TASK predicts that an O vacancy next to 2 substitutional N on 2 neighboring O sites, near the interface of amorphous HfO₂ on amorphous InGa₃Zn₂O₈ (in the amorphous HfO₂, 0.2 Å away from interface 1) (remark: one site in one model; shallow levels aren't counted; includes a wider rearrangement of the stack; the defect moves or rebonds away from this site; a nearby site is lower; a lower state of another sort isn't counted) has a most stable defect charge state with the Fermi energy at the amorphous InGa₃Zn₂O₈ valence-band edge of 4 e and a thermodynamically stable charge state for E_F at the a-InGa₃Zn₂O₈ CBM of 0.00 e. HSE06 on r²SCAN geometries predicts that an O atom (neighbours Ga at 1.87 Å (which has 3 O), In at 2.10 Å (5 O), Zn at 2.10 Å (5 O), Ga at 2.11 Å (5 O); 3.08 Å from the defect) at an O vacancy (charge +1; the missing O was bonded to 2 Ga and 1 Zn; nearest metals Ga at 1.7 Å, Zn at 1.9 Å, In at 2.8 Å, Ga at 2.8 Å and In at 3.4 Å) in amorphous InGaZnO4 (remark: a learned potential made the glass; this form is never the stable one in HSE06) has a s-projected atomic spin population (PAW sphere) of 0.005 electrons and a n_p↑ − n_p↓ within the atomic PAW sphere of 0.056 electrons. r²SCAN+rVV10 predicts that one N2 molecule in bond-switch-generated a-SiO₂ of normal density (site of lowest insertion energy in one supercell, nearest atom of the unperturbed glass 3.06 Å from its center, tightest contact N–O 2.94 Å, thermal motion neglected) (remark: the glass is a bond-switching model) has a harmonic wavenumber ν̃ of the highest-frequency guest mode in a rigid glass matrix of 2490 cm⁻¹, a 2nd highest harmonic frequency of the guest (host atoms fixed) of 150 cm⁻¹, a rigid-host harmonic frequency ω of guest mode 3 (in descending order of frequency) of 120 cm⁻¹, a 4th largest harmonic wavenumber of the guest species with the host immobilized of 100 cm⁻¹, a 5th largest harmonic wavenumber of the guest species with the host immobilized of 90 cm⁻¹ and a 6th largest harmonic wavenumber of the guest species with the host immobilized of 40 cm⁻¹. r²SCAN+rVV10 with PBEsol's Born charges and ε∞ gives anatase-phase TiO₂ with 1 Ga substituted for Ti and 1 H inserted interstitially in a cell of 8 formula units (space group P1, lowest-energy configuration sampled, fully relaxed at zero pressure, a ≤ b in the parent anatase frame, single domain, strain held fixed, 0 K) (remark: this method missed its lab check) a dielectric constant along b between fields of ±1 MV/cm of 52.8, a P_ind along b (E = 1 MV/cm, stiffer sense) of 4.51 μC/cm², a charged energy density for a b-axis field of 1 MV/cm with the dielectrically stiffer polarity of 2.22 J/cm³, an electric-field-induced polarisation under 1 MV/cm in the more polarisable sense of the b axis of 4.66 μC/cm² and an energy stored per unit volume in a 1 MV/cm field along the softer of the ±b directions of 2.32 J/cm³. LDA gives tetragonal (P42/nmc) ZrO2 with Ce on 12.5% of the cation sites, with the dopants filling adjacent cation planes in turn, normal to the polar phase's c axis (stress-free, Zr28Ce4O64 cell) a smallest of the three pseudocubic lattice parameters of 5.075 Å, a median of the three pseudocubic lattice parameters of 5.082 Å and a longest pseudocubic axis of 5.138 Å. LDA on r²SCAN+rVV10 geometries gives a T-phase (P42/nmc) Hf₀.₅Zr₀.₅O₂ (110) film with 2 layers of metal ions and vacuum on both sides (orientation referred to a 3.6 Å × 3.6 Å × 5.2 Å cell, cation planes alternately Hf and Zr, 2 surface O per 26 Å² on each face replaced with 2 F apiece) (remark: not checked against measurements; the film left that phase as it relaxed, and what it became depends on the search; the bare film was held to its symmetry) an E(products) − E(reactants) per O replaced by 2 F when the clean slab reacts with HF and liberates H₂O of -3.898 eV. rev-vdW-DF2//r²SCAN+rVV10 gives SiMe2Cl2 adsorbed on Si0.5Ge0.5(100)-(2×1), with one H on each dimer atom (coverage 0.82 per nm², intact) (remark: not checked against measurements; one random arrangement of the alloy) an adsorption energy E_ads (negative = exothermic) of -0.32 eV. optB88-vdW//rev-vdW-DF2 predicts that Ti(NH)I* on N/Ti-terminated TiN(100) (remark: the same calculation in rev-vdW-DF2 missed its lab check) has a ΔE_f [Ti(s), HI(g), NH₃(g), H₂(g) reference] of -2.71 eV. a collision-limit estimate on PBE0-D3(BJ) with Lindemann falloff predicts that the gas-phase reaction cyclo[C(CH3)(SiI3)CHCHCHCH] → cyclo[C(CH3)(SiI2)CHCHCHCH] + I (remark: not checked against measurements) has a log10 of the upper limit to the rate constant in s⁻¹ at 300 °C in 100 Pa of N₂ of -8.4. r²SCAN+rVV10//rev-vdW-DF2 gives the reaction Ir(MeCp)(chd)* + O* → Ir(cyclo[CH2CHCHCHCHCH])(MeCp)* + OH* on Ir(211) (chd: 1,3-cyclohexadiene) (remark: this method puts whole depositions too far uphill; a pose with a barely broken bond is lower) a reaction energy relative to isolated adsorbed species, without coadsorbate interactions of -1.11 eV. PBE0-D3(BJ)//ωB97X-D3(BJ) predicts that the gas-phase dissociative ionization e⁻ + Si(CH2SiMe3)Cl3 → SiCl3 + CH2SiMe3⁺ (rearranged) + 2 e⁻ (remark: not checked against measurements) has a thermochemical threshold E_th(0 K) of 10.32 eV. HSE06 on r²SCAN geometries gives hexagonal O1 Zn1 (#186) (wurtzite-type, sheared along [21̄1̄0] on (0001) with the remaining stresses relaxed to zero) (remark: the same calculation in r2SCAN missed its lab check) an ideal shear strength (estimated at the r2SCAN peak strain) of 8.03 GPa. r²SCAN+rVV10 gives a surface Ta atom (bonded to 5 N, and to O of the adsorbate; 0.5 Å below the adsorbate-free surface's top heavy atom; one of 2 alike) beside reacted H2O2 (split into 2 × OH (on Ta)) on clean c-TaN(100) with a distorted structure (0.65 nm⁻² coverage) (remark: the thin slab distorts; the surface is metastable, as it has a lower form; other products may be lower) a minimum bond distance r_min(Ta–N) of 2.20 Å, a d_max(Ta–N) of 2.32 Å and a bond length between surface Ta and adsorbate O of 1.97 Å. RPBE + Boltzmann transport predicts that L21 Cu₂ScAl (remark: the same calculation in r2SCAN missed its lab check) has a phonon-limited electrical resistivity at 295 K of 14.9 uOhm cm, a phonon-limited electrical resistivity at 373 K of 19.1 uOhm cm and a phonon-limited electrical resistivity at 673 K of 35.0 uOhm cm. harmonic transition-state theory on RPBE//rev-vdW-DF2 predicts that the surface reaction cyclo[C(CH₂CH₃)(O)CHCHCHCH](ads) → EtCp(ads) + O(ads) on Rh(111) has a log10 of the forward rate constant in s⁻¹ at 200 °C of 7.2, a log10 of the forward rate constant in s⁻¹ at 300 °C of 8.2, a log10 of the forward rate constant in s⁻¹ at 400 °C of 8.9 and a 300 °C reverse rate constant per site at unit coverages, log10(k/s⁻¹) of 1.0. r²SCAN+rVV10 predicts that the reaction HF(g) → F(surface) + 1/2 H2(g) on initially clean Al(100) after adsorption of 0.8 F atoms per nm² (1.27 nm² slab cell) (remark: this method missed its lab check) has an average reaction energy from zero to this coverage of -1.57 eV.